Simulation summary

According to optB86b-vdW on r2SCAN geometries, Cd impurity in niobium nitride Nb2N [P-31m, No. 162] (rich limits set by the pure elements or spontaneous vacancies, ignoring other compounds) (remark: not checked against measurements) has an equilibrium activation energy for diffusion by the interstitial mechanism, relative to its most stable site (Nb-rich limit) of 5.48 eV and an equilibrium activation energy for diffusion by the interstitial mechanism, relative to its most stable site (N-rich limit) of 7.06 eV.

According to RPBE on r2SCAN geometries, Be impurity in tantalum nitride Ta2N [P-31m, No. 162] (rich limits set by the pure elements or spontaneous vacancies, ignoring other compounds) (remark: not checked against measurements) has an equilibrium activation energy for diffusion by the interstitial mechanism, relative to its most stable site (Ta-rich limit) of 3.63 eV and an equilibrium activation energy for diffusion by the interstitial mechanism, relative to its most stable site (N-rich limit) of 3.55 eV.

According to r²SCAN, Al impurity in palladium silicide Pd2Si [P-62m, No. 189] (rich limits set by the pure elements or spontaneous vacancies, ignoring other compounds) (remark: not checked against measurements; this route is in doubt) has an equilibrium activation energy for diffusion by the interstitial mechanism, relative to its most stable site (Pd-rich limit) of 5.19 eV and an equilibrium activation energy for diffusion by the interstitial mechanism, relative to its most stable site (Si-rich limit) of 3.35 eV.

According to optB86b-vdW on r2SCAN geometries, Mn impurity in iridium oxide IrO2 [P4_2/mnm, No. 136] (rich limits set by the pure elements or spontaneous vacancies, ignoring other compounds) (remark: not checked against measurements) has an equilibrium activation energy for diffusion by the interstitial mechanism, relative to its most stable site (Ir-rich limit) of 4.36 eV and an equilibrium activation energy for diffusion by the interstitial mechanism, relative to its most stable site (O-rich limit) of 7.19 eV.